compound, symmetry, system, functional, result
YAlO₃ (yttrium monoaluminate), "Ia3̄, no. 206", site: Y1, "r²SCAN+U ΔSCF, scaled to measurement", predicted lowest Ce³⁺ 4f → 5d excitation energy 2.76 eV
Li₂HgSiO₄, "I4̄2m, no. 121", -, r²SCAN, theoretical density 5.74 g/cm3; E_compound − E_competing phases 22 meV/atom; cohesive energy E_c 4.59 eV atom⁻¹
LuAl₂Te₂S₂, "R3̄m, no. 166", -, HSE06+D3, calculated electronic band gap 2.2 eV
Ra2BaLaPd4, Pmm2, -, r²SCAN, elongation ratio of the Wulff shape 1.05; equilibrium crystal shape (ECS) flatness 1.29; fraction of the Wulff shape covered by the predominant {hkl} family 29 %; area-averaged γ of the equilibrium crystal shape (ECS) 0.52 J/m2; E_f of a 5 nm nanoparticle -0.421 eV atom⁻¹; sphericity (Wulff construction) 0.92
CeNiSb, P63/mmc, -, r²SCAN, average volume per atom 23 A^3/atom
RuPdZnIn, "F4̄3m, no. 216", -, r²SCAN+rVV10, net magnetic moment μ 0.0 μB per atom
KSc₁₂Hf₆C₈N₇Cl₆, "P31m, no. 157", -, r²SCAN, shear modulus of elasticity 49 GPa; Young modulus 123 GPa
Sr₂Cd₂Bi₃, "C2/m, no. 12", -, r²SCAN+rVV10, net magnetic moment μ 0.0 μB per atom